Compound & Space group & System & experiment & Functional & Remark & Surface formation energy [J m⁻²] \\
\hline
zincblende InP (110) surface & F$\bar{4}$3m & film thickness 8.4 Å & surface energy = 0.86 J/m² ((110) face, fracture surface energy) & PET-OMat-S (machine-learned potential) & - & 0.57 \\
Hf1 N3 Nb1 Zr1 (010) surface & Imm2 & film thickness 4.5 Å & - & r²SCAN & - & 1.52 \\
Cu3 Pt1 (111) surface & Pm$\bar{3}$m & film thickness 8.6 Å & - & GGA-PBE & - & 1.39 \\
zincblende ZnS (110) surface & - & film thickness 3.8 Å & - & GGA-PBE & - & 0.31 \\
C2 La1 Ni1 (010) surface & Amm2 & film thickness 6.9 Å & - & r²SCAN & doubtful: it includes the strain energy of another functional's geometry & 1.70 \\
hexagonal MnSb (11$\bar{2}$0) surface & - & film thickness 8.2 Å & - & SevenNet-0 (machine-learned potential) & - & 0.88 \\
TiVO4 & Cmmm & (100) surface, 6.5 Å film & - & AM05 & doubtful: it includes the strain energy of another functional's geometry & 0.37 \\
cuprostibite (Cu$_{2}$Sb) & - & (001) facet, film thickness 6.2 Å & - & PBE+D3(BJ) & doubtful: it includes the strain energy of another functional's geometry & 0.94 \\